DFT (r2SCAN) predicts that Ca₃Mg₇Rh₄ [C2/m, No. 12] has a rigidity modulus of 25.5 GPa, a modulus of elasticity in tension of 67.1 GPa, a Poisson's coefficient ν of 0.31, a density ρ of 3.99 g/cm3, a bulk modulus of 59.7 GPa and an elastic anisotropy (universal index) of 0.69.

DFT (r2SCAN) gives K₄P₂Se₆·4H₂O [Cmce, No. 64] a rigidity modulus of 7.9 GPa, a modulus of elasticity in tension of 21.0 GPa, a Poisson's coefficient ν of 0.32, a density ρ of 2.85 g/cm3, a bulk modulus of 19.6 GPa and an elastic anisotropy (universal index) of 1.4.

DFT (r2SCAN) predicts that RuPtZnAl [F4̄3m, No. 216] has a rigidity modulus of 109 GPa, a modulus of elasticity in tension of 280 GPa, a Poisson's coefficient ν of 0.28, a density ρ of 11.9 g/cm3, a bulk modulus of 215 GPa and an elastic anisotropy (universal index) of 0.10.

r2SCAN+U gives Cu₃MgMn₄O₁₂ [Im3̄, No. 204] a rigidity modulus of 123 GPa, a modulus of elasticity in tension of 313 GPa, a Poisson's coefficient ν of 0.27, a density ρ of 5.67 g/cm3, a bulk modulus of 225 GPa and an elastic anisotropy (universal index) of 0.15.

DFT (r2SCAN) predicts that Hf₂P [Pnnm, No. 58] has a rigidity modulus of 83.8 GPa, a modulus of elasticity in tension of 213 GPa, a Poisson's coefficient ν of 0.27, a density ρ of 11.7 g/cm3, a bulk modulus of 155 GPa and an elastic anisotropy (universal index) of 0.32.

DFT (r2SCAN) predicts that CaAuGa₂ [Cmcm, No. 63] has a rigidity modulus of 45.7 GPa, a modulus of elasticity in tension of 114 GPa, a Poisson's coefficient ν of 0.25, a density ρ of 8.00 g/cm3, a bulk modulus of 75.4 GPa and an elastic anisotropy (universal index) of 0.27.

DFT (r2SCAN) predicts that SrZnS₂ [Pnma, No. 62] has a rigidity modulus of 24.3 GPa, a modulus of elasticity in tension of 61.7 GPa, a Poisson's coefficient ν of 0.27, a density ρ of 3.80 g/cm3, a bulk modulus of 43.7 GPa and an elastic anisotropy (universal index) of 0.40.

Measurements on Zn3(AsO4)2 (phase not stated) find a density of 4.913 g/cm³ (288 K). DFT (r2SCAN) predicts that Zn3(AsO4)2 [P21/c] has a rigidity modulus of 27.2 GPa, a modulus of elasticity in tension of 72.7 GPa, a Poisson's coefficient ν of 0.34, a density ρ of 4.58 g/cm3, a bulk modulus of 66.1 GPa and an elastic anisotropy (universal index) of 0.62.

r2SCAN+U gives InVF₄ [C2/c, No. 15] a rigidity modulus of 22.1 GPa, a modulus of elasticity in tension of 54.5 GPa, a Poisson's coefficient ν of 0.23, a density ρ of 4.53 g/cm3, a bulk modulus of 33.9 GPa and an elastic anisotropy (universal index) of 2.4.

DFT (r2SCAN) gives TbPdGa [Pnma, No. 62] a rigidity modulus of 25.3 GPa, a modulus of elasticity in tension of 70.3 GPa, a Poisson's coefficient ν of 0.39, a density ρ of 9.47 g/cm3, a bulk modulus of 102 GPa and an elastic anisotropy (universal index) of 1.6.

Experiment gives CaF2 (Pnma) a bulk modulus of 74 GPa (α-PbCl2 type, high-pressure phase, zero-pressure value from equation of state, bulk material). Experiment gives CaF2 (CaF2 type, Fm-3m) a density of 3.18 g/cm³. Experiment gives CaF2 (Fm-3m) a Young's modulus of 103 GPa and a Poisson's ratio of 0.28 (polycrystal, hot forged). Experiment gives CaF2 (fluorite, Fm-3m) a shear modulus of 42.4 GPa (298 K). DFT (r2SCAN) predicts that CaF2 [Pnma] has a rigidity modulus of 36.2 GPa, a modulus of elasticity in tension of 95.2 GPa, a Poisson's coefficient ν of 0.31, a density ρ of 3.52 g/cm3, a bulk modulus of 84.8 GPa and an elastic anisotropy (universal index) of 0.97.

DFT (r2SCAN) gives BaMg₂RhIn [P4/mmm, No. 123] a rigidity modulus of 26.7 GPa, a modulus of elasticity in tension of 68.3 GPa, a Poisson's coefficient ν of 0.28, a density ρ of 4.97 g/cm3, a bulk modulus of 50.7 GPa and an elastic anisotropy (universal index) of 2.4.